DFT results

compound, method, magnetization M [Bohr magnetons per atom], lab value
Heusler Co2MnGe, PBE+D3, 1.25, saturation moment per atom 1.27 μB (magnetisation measurement)